DFT results

CaNi₄O₈ (space group R3̄m, No. 166), -1.5% [0001] uniaxial strain, lateral dimensions fixed; rev-vdW-DF2+U; net magnetic moment μ 0.15 μ_B/atom